Computed values

We ran r²SCAN on HgNiO3 (space group R-3c) and found that its cell volume per atom is 10.4 Å3/atom.
We ran r²SCAN on LuAlB<sub>2</sub>O<sub>6</sub> (space group C2/c) and found that its cell volume per atom is 8.4 Å3/atom.
When Cr<sub>3</sub>TeSe<sub>2</sub> (space group Cmcm) is calculated with r²SCAN+rVV10, the cell volume per atom is 20.4 Å3/atom.
When Zr<sub>3</sub>W<sub>2</sub>O<sub>10</sub> (space group P2<sub>1</sub>/c) is calculated with HSE06, the cell volume per atom is 12.0 Å3/atom.
We ran r²SCAN+rVV10 on NaCdInBi2 (space group P2/m) and found that its cell volume per atom is 30.9 Å3/atom.
We ran r²SCAN on Heusler Co<sub>2</sub>TiSi and found that its cell volume per atom is 11.7 Å3/atom.
When Ti3Nb2Mn5 (space group C2/m) is calculated with r²SCAN, the cell volume per atom is 15.1 Å3/atom.
When Y<sub>2</sub>TaS<sub>5</sub> (space group C2/m) is calculated with r²SCAN+rVV10, the cell volume per atom is 19.6 Å3/atom.
We ran r²SCAN on Sr2MgAlN3 (space group P-1) and found that its cell volume per atom is 15.1 Å3/atom.
We ran r²SCAN+rVV10 on Cu2HgBeO5 (space group Cmcm) and found that its cell volume per atom is 10.7 Å3/atom.
When RhGa<sub>3</sub>P<sub>2</sub> (space group C2/m) is calculated with r²SCAN+rVV10, the cell volume per atom is 18.1 Å3/atom.
When BiSc<sub>2</sub>Se<sub>5</sub> (space group R-3m) is calculated with r²SCAN+rVV10, the cell volume per atom is 26.0 Å3/atom.
We ran r²SCAN on Mn<sub>3</sub>Co<sub>2</sub>Ge<sub>5</sub> (space group P3m1) and found that its cell volume per atom is 15.8 Å3/atom.
When BiSnF<sub>5</sub> (space group Pmn2<sub>1</sub>) is calculated with r²SCAN+rVV10, the cell volume per atom is 14.8 Å3/atom.
When Au<sub>2</sub>(O<sub>2</sub>)F<sub>6</sub> (space group C2/m) is calculated with r²SCAN+rVV10, the cell volume per atom is 14.6 Å3/atom.
When LaTiAg<sub>6</sub> (space group Pm) is calculated with r²SCAN, the cell volume per atom is 19.9 Å3/atom.